scandium aluminate (ScAlO3) in Pmc21, No. 26 | DFT (PBEsol) | transverse speed of sound in a polycrystal: 4.760 km/s | elastic Debye temperature: 734.4 K; vs experimental value: ScAlO3 (Pnma): transverse speed of sound 4.86 km/s (polycrystal, bulk density 4.15 g/cm3)
potassium lithium thallium oxide KLiTl2O2 in Cm, No. 8 | hybrid DFT (HSE06) | transverse speed of sound in a polycrystal: 1.366 km/s | elastic Debye temperature: 161.7 K